Simulation summary

r2SCAN predicts that Ni26Ce9P12 [P-6m2, No. 187] has a Ce 5d PDOS per atom integrated over occupied states of 2.6, a Ce 5d-band center vs. EF (occupied states) of -2.97 eV, a Ce 4f PDOS per atom integrated over occupied states of 1.1, a Ce 4f-band center vs. EF (occupied states) of -0.85 eV, a Ni 3d PDOS per atom integrated over occupied states of 8.8 and a Ni 3d-band center vs. EF (occupied states) of -2.17 eV.

r2SCAN gives Y2OS [P4/nmm, No. 129] a Bader volume averaged over Y sites of 18.4 Å3, a Bader volume averaged over O sites of 15.0 Å3 and a Bader volume averaged over S sites of 30.5 Å3.

r2SCAN+rVV10 gives La2H2I3Cl [P3m1] a NN La–H separation of 2.41 Å, a NN La–Cl separation of 2.94 Å, a NN H–I separation of 3.24 Å and a NN La–I separation of 3.26 Å.

r2SCAN+rVV10 gives AgErTe2 [P-421m, No. 113] a Bader volume averaged over Ag sites of 22.8 Å3, a Bader volume averaged over Er sites of 16.6 Å3 and a Bader volume averaged over Te sites of 37.4 Å3.

r2SCAN+rVV10 gives PdCo2Se6 [C2/m, No. 12] a Co 3d PDOS per atom integrated over occupied states of 7.7, a Co 3d-band center vs. EF (occupied states) of -1.64 eV, a Pd 4d PDOS per atom integrated over occupied states of 8.7, a Pd 4d-band center vs. EF (occupied states) of -3.89 eV, a Se 4p PDOS per atom integrated over occupied states of 4.3 and a Se 4p-band center vs. EF (occupied states) of -3.45 eV.

r2SCAN gives Ba2Ca3Pd2 [C2/m] a shear modulus of 10.5 GPa, an E-modulus of 26.9 GPa, a Poisson ratio of 0.28, a theoretical density of 4.09 g cm⁻³, an inverse volume compressibility of 18.8 GPa and an AU of 1.1.

r2SCAN gives La4NSeS2 [P2/m] a spectral reflectance R(λ) at 450 nm of 16 %, a spectral reflectance R(λ) at 550 nm of 8 %, a spectral reflectance R(λ) at 633 nm of 36 % and a spectral reflectance R(λ) at 650 nm of 43 %.

r2SCAN gives SrTiB2O6 [R-3, No. 148] an energy spacing of the two uppermost valence bands of 0.17 eV.

r2SCAN predicts that ZnNiTi [P-62m, No. 189] has an imaginary part of the dielectric constant due to interband transitions at 3 eV of 16 and an imaginary part of the dielectric constant due to interband transitions at 5 eV of 6.0.

r2SCAN predicts that Ag6MgSr2 [P-3m1, No. 164] has a volume-normalized absorption cross section of a small nanosphere in water (400–700 nm) of 32 μm²/μm³ and a volume-normalized absorption cross section of a small nanosphere in water (700–1350 nm) of 3.3 μm²/μm³.

HSE06 gives ULa3K3S8 [R-3m, No. 166] a computed bandgap energy of 2.44 eV.

r2SCAN predicts that Ga5Pt2Y4 [P2/m, No. 10] has a real dielectric function ε1(633 nm) of -6.1 and an ε2 at 633 nm of 16.

r2SCAN+rVV10 predicts that V2MnS6 [C2/m, No. 12] has a shear modulus of 22.8 GPa, an E-modulus of 58.2 GPa, a Poisson ratio of 0.27, a theoretical density of 3.53 g cm⁻³, an inverse volume compressibility of 34.8 GPa and an AU of 6.8.

r2SCAN gives In2Ba6N [Fm-3m, No. 225] a shear modulus of 10.2 GPa, an E-modulus of 26.3 GPa, a Poisson ratio of 0.28, a theoretical density of 4.89 g cm⁻³, an inverse volume compressibility of 20.1 GPa and an AU of 1.0.

r2SCAN predicts that Ga2RhNiLa [P4/nmm, No. 129] has a 11 component of the elastic stiffness tensor in Voigt notation of 177 GPa, a 12 component of the elastic stiffness tensor in Voigt notation of 79.0 GPa, a 13 component of the elastic stiffness tensor in Voigt notation of 90.8 GPa, a 33 component of the elastic stiffness tensor in Voigt notation of 163 GPa, a 44 component of the elastic stiffness tensor in Voigt notation of 40.4 GPa and a 66 component of the elastic stiffness tensor in Voigt notation of 36.2 GPa.

r2SCAN+rVV10 predicts that SmO2H2Br [P21/m, No. 11] has an average electron effective mass of 0.90 m0.